Simulation summary

1. A-type lanthanum oxide, Hf–Hf complex (HfLa–HfLa), charge -1, spin 1/2, about C1 symmetry, nucleus: La with 7 O at 2.31 to 2.79 Å, 3.84 Å from the atom with the most spin: PBEsol on HSE06 geometries (remark: this charge is never the stable one; the cell is far too small for this state; the isotropic part lacks core polarization) isotropic part of the ¹³⁹La hyperfine tensor 22.8 MHz, axial component T of the ¹³⁹La A-tensor (A∥ = a_iso + 2T) -0.32 MHz